Calculated properties

## cubic CoFe₇ [Im3̄m], Ni_Co, 1 in 4
GGA-PBEsol results
a: 5.595 Å
⟨d⟩ from the doped site to its 8 NNs: 2.438 Å
relative change in volume per atom: 0.122 %

## Rh3Si2 [P-3m1]
MACE-MPA-0 (machine-learned potential) results
ΔE_f: -0.82 eV per atom

## monoclinic ordered MoS₁.₅Se₀.₅ [Pm], nanosheet, 1 layer
rev-vdW-DF2 results
remark: doubtful
ionization potential: 5.76 eV

## tetragonal CoFe₂V [P4/mmm]
GGA-PBEsol results
remark: doubtful
ΔE_f: -0.07 eV per atom

## scheelite-type GeHfO₄, Va_Ge⁰, 24-atom cell
GGA-PBEsol results
total spin moment m_s of the cell: 4 μB
largest local magnetic moment (spin contribution): 0.714 μB

## trigonal Ge₂SbScSe₅ [P3m1], nanosheet, 2 layers
HSEsol results
remark: doubtful: the step to a band edge, which was taken from another method's bands, may not hold here
calculated band gap E_g: 0.00 eV

## orthorhombic AlAs₂Ga₂P [Imm2]
HSE06@PBE results
calculated smallest valence-to-conduction band gap at the same k-point: 1.835 eV

## ScLa2FeO6 [R-3]
GGA-PBEsol results
remark: not the ground state
harmonic average of the effective mass of holes over crystal directions: 1.114 m₀
highest phonon frequency at q = 0 for the cell used in the calculation: 678.4 cm-1

## monoclinic BiSb₃Se₂Te₄ [Cm], nanosheet, 3 layers
LDA results
remark: doubtful
ionization potential: 5.03 eV

## CuAlSnO4 [Imma], neutral Cu interstitial, 28-atom cell
GGA-PBE results
max. displacement of host atoms: 0.505 Å

## FeSi-type RuSi, (001) surface plane, 9.4 Å film
GGA-PBE results
remark: doubtful: it includes the strain energy of another functional's geometry
surface energy: 2.21 J m-2

## WMo2Si6 [C222]
PET-OMat-S (machine-learned potential) results
Hill-averaged shear modulus G_H: 131.8 GPa
modulus of elasticity (Hill average): 325.1 GPa
isotropic Poisson ratio (VRH): 0.233
aggregate compressional wave velocity V_P: 7.150 km/s
S-wave velocity of the polycrystalline material: 4.219 km/s
Debye temperature from elastic wave velocities: 583.7 K

## rhombohedral AlGaInO₆Sc [R3]
GGA-PBEsol results
formation energy referenced to the R3 phases of InGaAl₂O₆ and InGaSc₂O₆: 20.60 meV atom⁻¹

## rhombohedral ordered AlP₀.₅Sb₀.₅ [R3m], (112̄0) surface plane, 4.1 Å film
SCAN results
ionization potential: 5.76 eV

## monoclinic Al₆Cu [C2/m], Va_Cu⁰, 35-atom cell, Al-rich
GGA-PBE results
remark: doubtful: it includes the strain energy of another functional's geometry
formation energy E_f: 0.60 eV

## orthorhombic NbS₃SeW [Pmm2]
PBE+D3(BJ) results
V/N: 18.6 Å³ per atom